{"compound": "AlMgLa2", "space_group": "P4/mmm, no. 123", "method": "DFT-r2SCAN", "real dielectric function ε_1(633 nm)": -2.7, "imaginary part of the dielectric constant at a wavelength of 633 nm": 25}